Simulation summary

With DFT (r2SCAN), we obtain for Tl4NpO5 (I4/m) an E_hull of 0.0 meV per atom, an atomization energy per atom of 4.41 eV atom⁻¹, a ρ of 9.70 g/cm3 and a heat of formation with spin-orbit effects included of -1.690 eV atom⁻¹.